Pd₃Al₂ (P6₃/mmc); r2SCAN meta-GGA; resistivity–mean free path product along the worst axis: 26.1 ×10⁻¹⁶ Ω m²
K₂BaThO₄ (P2/m); r2SCAN meta-GGA; mean net atomic charge of K from Bader analysis: 0.81 e; mean net atomic charge of Ba from Bader analysis: 1.49 e; mean net atomic charge of Th from Bader analysis: 2.62 e; mean net atomic charge of O from Bader analysis: -1.43 e